Formula	Space group	Case	Method	Result
Pt<sub>3</sub>Cu<sub>2</sub>	R-3m	-	HSE	lowest optical phonon at the zone centre (negative if imaginary) 37.50 cm⁻¹
SiGe2P4	P21/m	-	PET-OMat-S (machine-learned potential)	formation energy 0.18 eV per atom
CaFe5	P6/mmm	-	DFT-LDA	density of states within about 0.2 eV of the Fermi level 1.133 states/eV per atom; spin polarisation near the Fermi level -29.56 %; largest spin moment on one atom 2.357 μB
FePdSe4	C2/m	spins up-up-down	rev-vdW-DF2+SOC	largest spin moment on one atom 1.183 μB; largest orbital moment on one atom, in size 0.088 μB
CaAg<sub>6</sub>Ge<sub>2</sub>	P4/mmm	biaxially strained by +1% in the (001) plane	PET-OMat-S (machine-learned potential)	volume 19.8 Å³ per atom
ordered InP<sub>0.6</sub>Sb<sub>0.4</sub>	Imm2	biaxially strained by +1.5% in the (001) plane	GAM	computed band gap 0.00 eV
TiSb	P213	-	HSE	computed band gap 0.00 eV
SrMg6Al2	P4/mmm	+1.5% biaxial strain in the (001) plane	PET-OMAD-S (machine-learned potential)	energy relative to the unstrained cell 0.805 meV/atom; mean in-plane stress, positive in tension 0.339 GPa